First-principles data

With DFT (r2SCAN), we obtain for the (001) face of In10Sn6S21 (indium tin sulfide) (P1, #1) (remark: may be polar) a surface energy of 0.28 J/m².
Calculations on the (10-11) face of Ta3GaC2 (tantalum gallium carbide) (P63/mmc, #194) with DFT (r2SCAN) yield a surface energy of 2.39 J/m².
Calculations on the (100) surface of Cu2FeO4 (Imma) with r²SCAN+U+rVV10 yield a surface energy of 1.37 J/m².
With r²SCAN+U+rVV10, we obtain for the (110) face of wolframite NiWO4 a surface energy of 1.24 J/m².